Within r2SCAN, Sb substituting for Si at the (211) twin boundary in C11b WSi2 (one solute atom per 0.85 nm²) (remark: not checked against measurements) is found to have a Rice-Wang strengthening energy per solute atom (positive = strengthening, negative = embrittling), solute left at its as-cleaved site of -1.41 eV, a ΔW_sep (solute at its as-cleaved surface site) of -0.26 J/m^2 and a solute segregation energy to the free surface of WSi2, substitutional bulk reference, no migration to another surface site after cleavage (negative favours segregation) of -2.65 eV.
Within optB88-vdW//rev-vdW-DF2, the reaction 3 Mo(CO)6(g) + SiCl4(g) + 2 H2(g) → Mo3Si(s) + 18 CO(g) + 4 HCl(g) (remark: this method missed its lab check, putting depositions too far uphill) is found to have a reaction energy without zero-point or thermal corrections of 17.25 eV, a Gibbs reaction energy at 200 °C, all gases at 1 bar each of 5.21 eV, a Gibbs reaction energy at 300 °C, all gases at 1 bar each of 2.90 eV and a Gibbs reaction energy at 400 °C, all gases at 1 bar each of 0.63 eV.
Within r2SCAN with semicore states, a Zn atom (bonded to 4 O at 1.96 to 2.01 Å) in low-density amorphous InGaZnO4 (5.24 g/cm³) (pristine, quenched model 8) (remark: such values missed their lab check; a learned potential made the glass) is found to have a nuclear quadrupole coupling constant C_Q of ⁶⁷Zn of 23.8 MHz.
H_i in a-In-Ga-Zn-O (In:Ga:Zn = 3:1:2) (charge -1, hydroxyl O bonded to In at 2.13 and 2.14 Å and Zn at 2.36 Å, next O at 1.58 Å from H) was studied in r2SCAN (remark: a learned potential made the glass; this method's wavenumbers just missed their lab check), where its harmonic vibrational frequency of the O-H stretch equals 2950 cm^-1, its O-H bond length equals 1.003 angstrom and its Bader net charge on hydrogen equals 0.63 e.
the gas-phase reaction Zr(iBu)(NMe2)3 → ZrH(NMe2)3 + Me2C=CH2 was studied in PBE0-D3(BJ) (remark: not checked against measurements), where its reaction enthalpy at 298 K equals 108.2 kJ/mol and its entropy of reaction at 298 K and 1 bar equals 170 J/(mol K).
A Ti atom (bonded to 4 Br, and to Ru of the surface) of intact adsorbed TiBr4 on bare RuAl(110) (coverage 1.00 per nm²) was studied in PBEsol ΔSCF on r2SCAN+rVV10 geometries (remark: its lab check passed, but had no case like this; partly dissociated, with a bond stretched by over 18%; its calibration, in a metal, may not carry over; at best metastable, as a reacted form is lower; less sure for a transition metal in a compound), where its Ti 2p3/2 XPS peak position on a Fermi-referenced binding-energy scale calibrated with one measured line equals 454.56 eV.
an intermediate of the gas-phase ligand exchange Ni(CH2CHCH2)Cp + BH3 → NiHCp + BH2CH2CHCH2 (singlet state, old and new bonds both present) was studied in PW6B95-D3(BJ)//ωB97X-D3(BJ) (remark: not checked against measurements), where its relative enthalpy at 298 K (vs. separated reactants) equals -86.0 kJ/mol.
the decomposition of the BF adsorbate to B and F adatoms on iridium (111) was studied in optB88-vdW//rev-vdW-DF2 (remark: not checked against measurements), where its reaction energy E_rxn, non-interacting separate adsorbates equals 2.15 eV.
gaseous ZrBr4 (name: zirconium tetrabromide) was studied in ωB97M-V//ωB97X-D3(BJ), where its vertical IE equals 10.86 eV.
Within LDA, ZrO2:Al (Pca2₁, 6.25% cation-site substitution, 1.56% of O sites vacant for charge balance) (film orientation (111), biaxial strain +2%, alloy model: one Zr30Al2O63 SQS, domain state: single, tensor axes: 1 = long axis, 3 = P direction from the fluorite reference) (remark: not checked against measurements; functionals disagree widely) is found to have a piezoelectric stress constant e33 of -1.42 C/m2.
Within rev-vdW-DF2, the reaction SiFI2* → SiI2* + F* on Si-terminated TaSi2(10-12) (remark: this method missed its lab check) is found to have a barrier height from the adsorbed reactant to the transition state of 0.57 eV.
1,3-diisopropylimidazol-2-ylidene adsorbed on amorphous Si3N4 surface with 4.3 NH2 nm⁻² and 4.3 NH nm⁻² (2.33 nm² surface unit cell, gas-phase pressure of 10 Pa) was studied in transition-state theory on rev-vdW-DF2//r2SCAN+rVV10 (remark: not checked against measurements; one patch of a glass that a learned potential made; the slab has a lower form), where its log10(equilibrium coverage) of the molecularly adsorbed species at 250 °C, as a fraction of sites and with reactions neglected equals -4.4.